DFT results

(110) tetragonal WPd2Ag surface (P4/mmm), 7.9 Å thick layer
functional: DFT-PBEsol
γ_surf: 2.11 J m⁻²

tetragonal CsK2I3 (I4/mmm)
functional: DFT (LDA)
computed band-gap energy: 3.49 eV

triclinic Ga4Al6P5Sb5 (P1), neutral Al monovacancy (site 4 of 6), supercell of 40 atoms
functional: TM
computed electronic gap between occupied and empty levels: 0.000 eV

orthorhombic IrCo4Al5 (Cmmm)
functional: OFR2
remark: doubtful: it includes the strain energy of another functional's geometry
enthalpy of formation: -0.66 eV atom⁻¹

Nb2MoSe2Te4 (P3m1), Bi substituting for Te (site 3 of 4), 1 in 16
functional: r2SCAN+SOC
remark: doubtful: it includes the strain energy of another functional's geometry
substitution energy E_sub: 1.02 eV

tetragonal BaPt2As2 (I4/mmm), neutral antisite As on the Pt sublattice (4-fold site), supercell of 30 atoms
functional: TASK
DOS within ~0.4 eV of EF: 0.315 states/eV per atom

(001) cubic TlAt surface (Fm-3m), 10.5 Å thick layer
functional: HISS
computed direct gap Eg,dir: 2.689 eV

InCrS3, neutral Cr-on-In antisite in a sheet, 20-atom cell, from the pure elements
functional: DFT-r2SCAN
E_f: -0.35 eV

orthorhombic Ta2WVS8 (Pmm2)
functional: rVV10
volume: 19.3 Å³ per atom

ferropseudobrookite (FeTi2O5), (001) face, 15.0 Å thick layer
functional: DFT-HSE06
net magnetic moment μ: 0.50 μB per atom

tetragonal Sc2Pt9Ni (P4/mmm)
functional: HLE17
DOS within ~0.4 eV of EF: 0.932 states/eV per atom

monoclinic ZrFe10Si2 (C2/m)
functional: HSEsol
DOS within ~0.4 eV of EF: 0.394 states/eV per atom
DOS spin polarization near EF: -22.75 %
maximum atom-resolved spin moment: 3.107 μ_B

rhombohedral HfZr2MoC4 (R3m), W on the Mo site, 1 out of 4
functional: DFT-r2SCAN
remark: doubtful: the cells may differ in a second way, such as a distortion that only some of them made, so their differences needn't come from the stated change
DOS within ~0.4 eV of EF: 0.238 states/eV per atom

tetragonal MoRhPt (I4mm), neutral antisite Rh on the Pt sublattice, supercell of 27 atoms
functional: DFT-PBEsol
DOS within ~0.4 eV of EF: 0.767 states/eV per atom

hexagonal ZrNbAlC (P6_3mc), In on the Al site, 1 out of 8
functional: DFT-PBEsol
DOS within ~0.4 eV of EF: 0.352 states/eV per atom

(11-20) rhombohedral Au3AgZn4 surface (R-3m), 4.4 Å thick layer
functional: DFT-HSE06
computed band-gap energy: 0.00 eV